With r2SCAN+rVV10, we obtain for RbBaSb (P6₃/mmc) a density of 4.82 g/cm³, an energy above competing phases of -67 meV/atom and a cohesive energy of 2.97 eV/atom.

Experiment gives FeSe2 (Pa-3) a density of 7.34 g/cm³ (dzharkenite, pyrite type, from X-ray cell). Calculations on cubic FeSe₂ with r2SCAN yield a density of 7.39 g/cm³, an energy above competing phases of 52 meV/atom and a cohesive energy of 3.51 eV/atom.

Calculations on W4B4Se11S (P-3m1) with r2SCAN+rVV10 yield a density of 7.37 g/cm³, an energy above competing phases of 20 meV/atom and a cohesive energy of 5.05 eV/atom.

Experimentally, SnS (Pnma) has a cohesive energy of 3.53 eV per atom (heats of formation). Experimentally, SnS (herzenbergite, Pnma) has a density of 5.197 g/cm³ (calculated from X-ray cell). With r2SCAN+rVV10, we obtain for SnS (P2₁3) a density of 4.71 g/cm³, an energy above competing phases of 52 meV/atom and a cohesive energy of 3.74 eV/atom.